Simulation summary

KYIn2I6 in R3, no. 146, Br substitutional on I (BrI) (2-fold site), 1 in 18 / r²SCAN0 / calculated width of the largest electronic gap close to EF 4.287 eV / calculated E_gap (HOMO-LUMO) 4.287 eV